DFT results

[WC] RuAu4 (R-3m, #166), Pt_Ru, +1.5% biaxial strain in the (0001) plane (cubic {111}), 25% Pt substitution: near-Fermi-level density of states (DOS, window half-width ≈ 0.4 eV) = 0.699 states/eV per atom, near-EF spin polarization = -6.57 %, total magnetic moment per cell = 2.41 μ_B, largest atomic spin magnetic moment = 0.712 μ_B
[LAK] Au2Mg (I4/mmm, #139): near-Fermi-level density of states (DOS, window half-width ≈ 0.4 eV) = 0.286 states/eV per atom
[r2SCAN meta-GGA] Ni6Al5In4 (R3, #146): near-Fermi-level density of states (DOS, window half-width ≈ 0.4 eV) = 0.296 states/eV per atom
[r2SCAN meta-GGA] Cr3Ga (Pm-3n, #223), vanadium incorporated on the Cr sublattice, on 1 of 24 sublattice sites: near-Fermi-level density of states (DOS, window half-width ≈ 0.4 eV) = 0.616 states/eV per atom
[DFT-LDA] cubic Laves phase HfV2: near-Fermi-level density of states (DOS, window half-width ≈ 0.4 eV) = 1.819 states/eV per atom
[DFT (PBE)] InGaTe2 (P4/mmm, #123), Pb_In, Pb doping level: 12.5%: near-Fermi-level density of states (DOS, window half-width ≈ 0.4 eV) = 0.430 states/eV per atom
[DFT-LDA] HfZrN2 (P-6m2), neutral Hf vacancy, 36-atom cell: near-Fermi-level density of states (DOS, window half-width ≈ 0.4 eV) = 0.262 states/eV per atom
[DFT (PBEsol)] Hf3TiN4 (Pm-3m, #221), V_Ti^{0}, 32 atoms/cell: near-Fermi-level density of states (DOS, window half-width ≈ 0.4 eV) = 0.352 states/eV per atom
[LDA (VWN)] Zr4Nb2CN5 (P3m1), far pair: near-Fermi-level density of states (DOS, window half-width ≈ 0.4 eV) = 0.321 states/eV per atom
[DFT (PBE)] InB3Sb4 (Pmm2): near-Fermi-level density of states (DOS, window half-width ≈ 0.4 eV) = 0.157 states/eV per atom
[PBE+rVV10L] vanadium aluminium carbide MAX phase, B_C, on 1 of 8 sublattice sites: near-Fermi-level density of states (DOS, window half-width ≈ 0.4 eV) = 0.545 states/eV per atom
[r2SCAN+SOC] LaPd2Pt3 (Cmmm): near-Fermi-level density of states (DOS, window half-width ≈ 0.4 eV) = 0.673 states/eV per atom
[DFT (PBEsol)] AuAg9InSn (Pm, #6): near-Fermi-level density of states (DOS, window half-width ≈ 0.4 eV) = 0.290 states/eV per atom
[DFT (PBE)] C15 ZrV2 (Fd-3m, #227), Ti_Zr, Ti doping level: 25%: near-Fermi-level density of states (DOS, window half-width ≈ 0.4 eV) = 1.776 states/eV per atom
[LAK] dipotassium hexachlorotungstate (Fm-3m, #225) (remark: doubtful): near-Fermi-level density of states (DOS, window half-width ≈ 0.4 eV) = 0.758 states/eV per atom
[DFT-LDA] Mg3Al4 (C2/m), Zn substituting for Al (next to 6 Al and 6 Mg), 5% Zn (remark: doubtful: the cells may differ in a second way, such as a distortion that only some of them made, so their differences needn't come from the stated change): near-Fermi-level density of states (DOS, window half-width ≈ 0.4 eV) = 0.412 states/eV per atom
[DFT (PBEsol)] NiCuO4 (Imma), Sn substituting for Ni, 1 in 4 (remark: doubtful): near-Fermi-level density of states (DOS, window half-width ≈ 0.4 eV) = 0.549 states/eV per atom
[GFN1-xTB (tight binding)] Si2CGe (Pmm2, #25): near-Fermi-level density of states (DOS, window half-width ≈ 0.4 eV) = 0.053 states/eV per atom
[TPSS] RuIrO4 (P-42_1m, #113), Bi_Ru, on 1 of 4 sublattice sites: near-Fermi-level density of states (DOS, window half-width ≈ 0.4 eV) = 0.519 states/eV per atom
[DFT (PBEsol)] ScMn2AlC (P4/mmm): near-Fermi-level density of states (DOS, window half-width ≈ 0.4 eV) = 0.745 states/eV per atom, near-EF spin polarization = -12.87 %, largest atomic spin magnetic moment = 1.361 μ_B
[r2SCAN+D3(BJ)] Hf2SSe2Te (P3m1), Sb substituting for Te, 1 in 4 (remark: doubtful: the average over energy may be far from the value at the Fermi level itself, and can even change the other way): near-Fermi-level density of states (DOS, window half-width ≈ 0.4 eV) = 0.172 states/eV per atom
[r2SCAN meta-GGA] NbPb2 (P6_222, #180), Mo_Nb, Mo doping level: 11.1%: near-Fermi-level density of states (DOS, window half-width ≈ 0.4 eV) = 0.565 states/eV per atom
[DFT (PBEsol)] ZrTi3Si8 (Cm, #8), Si_Ti^{0} (site 1 of 2), 24 atoms/cell: near-Fermi-level density of states (DOS, window half-width ≈ 0.4 eV) = 0.307 states/eV per atom
[r2SCAN meta-GGA] WIrO6 (P4/mmm), neutral O vacancy (next to 2 Ir), 32-atom cell: near-Fermi-level density of states (DOS, window half-width ≈ 0.4 eV) = 0.423 states/eV per atom